Calculated properties

compound	case	functional	remark	integrated IR absorption intensity per cell, polarised along the surface normal [km/mol]
α-cristobalite SiO2(101) surface with 4.9 single silanol groups per nm²	band of the antisymmetric deformation of CH3 bonded to Si (6 modes per cell) at the reacting site before the step O-SiMe3* + SiH(NMe2)3 → O-SiH(NMe2)2* + SiMe3(NMe2) (earlier: SiMe3(NMe2) binds at O-H and loses NMe2 as HNMe2), computational cell 1.6 nm² in area	rev-vdW-DF2	not checked against measurements	8.1